First-principles data

When the reaction [C6H5N]H* + Ru(EtCp)2 → [C6H5N]Ru(EtCp)* + EtCpH (Ru(EtCp)2 = bis(ethylcyclopentadienyl)ruthenium) at a full inhibitor layer of aniline (bound by aniline + OH* → C6H6N* + H2O; 4.9 per nm²), less one molecule per cell, on hydroxylated w-ZnO(0001) with 5.6 bridging OH nm⁻² (lateral cell area 1.44 nm², under 10 Pa of gas) is calculated with transition-state theory on rev-vdW-DF2//r²SCAN+rVV10 (remark: not checked against measurements; from a constrained structure, not a true saddle; the polar slab has an unscreened field; with estimated vibrations), the lg(k/s⁻¹) for the reaction starting from the adsorbed state, 250 °C is -46.7.
We ran transition-state theory on HSE06-D3(BJ)//r²SCAN+rVV10 on H2 adsorbed on wurtzite CoO(0001) with 5.7 bridging OH per nm² (a model of cobalt's native oxide), carrying the product of MoOF4 → MoOF3* + F* (1.40 nm² periodic slab model) (remark: not checked against measurements; the precursor's own reaction is doubtful) and found that its Arrhenius activation energy E_a,des for desorption of the intact molecule, T = 250 °C is 0.02 eV, its log10 of the molecular desorption rate constant in s⁻¹ at 150 °C is 12.6, its log10 of the molecular desorption rate constant in s⁻¹ at 250 °C is 12.7, its log10 of the molecular desorption rate constant in s⁻¹ at 350 °C is 12.7 and its log10 of the molecular desorption rate constant in s⁻¹ at 450 °C is 12.7.